1. vertical LaOBr/BiOBr heterostructure of monolayers: r2SCAN+rVV10 with HSE06 band edges electron barrier from the lower sheet into the upper 2.48 eV
2. Bi/Si (111) interface: r2SCAN interface energy 0.483 J/m²
3. Nb₅Ge₃ (101) grown on K₂Te (111): r2SCAN+rVV10 (remark: this method failed a lab check: work of separation) work of separation 0.802 J/m²
4. vertical MgCl₂/PdSe₂ heterostructure of monolayers: r2SCAN+rVV10 binding energy 9.97 meV/Å², spacing 3.42 Å, interface dipole -0.102 eV
5. trigonal GeO₂ (101̄1)/tetragonal HfO₂ (100) heterojunction: r2SCAN+rVV10 with HSE06 band edges valence offset (film less substrate) -0.896 eV, conduction offset (film less substrate) -1.77 eV
6. Al₀.₈B₀.₂O₀.₉₁N₀.₃₉/GaN heterojunction: r2SCAN (remark: a learned potential made the glass) insulator density 2.71 g/cm³, insulator's optical permittivity 2.94
7. SrMg₂As₂ (0001)/CuGaS₂ (110) heterojunction: r2SCAN+rVV10 with HSE06 band edges valence offset (film less substrate) 0.119 eV, conduction offset (film less substrate) -0.206 eV
8. Rh (100) grown on cubic CuI (100): r2SCAN+rVV10 (remark: this method failed a lab check: work of separation) work of separation 2.03 J/m²
9. Mo₃Te₄ (011̄2) grown on AgCd₂GaS₄ (100): r2SCAN+rVV10 (remark: this method failed a lab check: work of separation) work of separation 0.293 J/m²
10. ZrB₁₂ (100)/AlP (110) contact: r2SCAN+rVV10 with HSE06 band edges (remark: this method failed a lab check: a barrier's change between two metals on one substrate) electron barrier 1.00 eV, hole barrier 1.27 eV
11. CaCl₂ (100) grown on Ca₄Bi₂O (001): r2SCAN+rVV10 work of separation 0.477 J/m², shortest distance across 2.64 Å, interface dipole 1.47 eV
12. Zr on InP(001): r2SCAN with HSE06 band edges (remark: this method failed a lab check: a barrier's change between two contacts on one III–V crystal; this method failed a lab check: a barrier's change between two nitrides or other such compounds on Si or Ge) electron barrier 0.317 eV, hole barrier 1.02 eV
13. P-3m1 Ta2C(01-11) on Fm-3m Ag(100): r2SCAN+rVV10 work of separation 2.56 J/m², shortest distance across 2.34 Å, contact potential 0.147 eV
14. BeTe (110) grown on Ba₂ZrO₄ (001): r2SCAN+rVV10 work of separation 0.713 J/m², shortest distance across 1.46 Å, interface dipole 2.67 eV
15. V₂B₃ (010)/ZnCl₂ (010) contact: r2SCAN+rVV10 with HSE06 band edges (remark: this method failed a lab check: a barrier's change between two metals on one substrate) electron barrier 1.47 eV, hole barrier 4.10 eV
16. Si6 Ti2 W1 [C222, orthorhombic]: PBEsol density 6.09 g/cm³, energy above competing phases -14 meV/atom, states at Fermi level 0.26 per eV per atom
17. SrTl (110) grown on monoclinic HfO₂ (101̄): r2SCAN+rVV10 shortest distance across 2.30 Å, interface dipole -0.159 eV
18. Hf1 Ir2 Si1 [Pnma, orthorhombic]: r2SCAN shear modulus 92 GPa, Young's modulus 247 GPa
19. interface of In₀.₁₈₇₅Al₀.₂₅Ga₀.₅₆₂₅N with Ga₀.₅Al₀.₅N, (0001) orientation, at the in-plane lattice constant of GaN: HSE06 with spin–orbit coupling electron barrier from the first layer into the second 0.809 eV, calculated first layer's gap 3.03 eV, calculated second layer's gap 4.12 eV
20. ScPt (110)/KF (100) contact, coincidence cell 2: r2SCAN+rVV10 with HSE06 band edges (remark: this method failed a lab check: a barrier's change between two metals on one substrate) electron barrier 0.898 eV, hole barrier 7.50 eV
21. Ti₄O₅ (100) grown on Cu (111), coincidence cell 4: r2SCAN+rVV10 work of separation 2.14 J/m², shortest distance across 2.14 Å, contact potential -2.40 eV
22. Fm-3m Ir(111) on C2/c ZnSiO3(100): r2SCAN+rVV10 with HSE06 band edges (remark: this method failed a lab check: a barrier's change between two metals on one substrate) electron barrier 3.03 eV, hole barrier 2.52 eV
23. Ge/In0.0625Al0.25Ga0.6875As0.75P0.25 on Ge(110): HSE06 with spin–orbit coupling hole barrier from the first layer into the second 0.854 eV, calculated first layer's gap 0.716 eV, calculated second layer's gap 1.76 eV
24. V (111) grown on SnS₂ (0001): r2SCAN+rVV10 (remark: this method failed a lab check: work of separation) work of separation 4.52 J/m²